Computed values

* single molybdenum adatom on copper (110) subjected to 3% in-plane biaxial compression: r2SCAN+rVV10 (remark: not checked against measurements; the adatom is metastable, as it's lower once it enters or rearranges the surface; the adatom is partly embedded, or the surface buckles under it) Ea for exchange with a surface atom 0.018 eV
* a single W adatom on Ru(0001) with Pb in a quarter of its top layer: RPBE (remark: not checked against measurements; the adatom is metastable, as it's lower once it enters or rearranges the surface; it may sink or react before it hops; the added element's arrangement is assumed) Ea for exchange with a surface atom 1.627 eV